Simulation summary

r2SCAN meta-GGA gives Sn2Hg2S3Te in R3m an effective mass of electrons of 0.13 mₑ.